Calculated properties

compound, space group, theory, calculated band gap [eV]
LiIr, "P-6m2, #187", r2SCAN meta-GGA, 0.00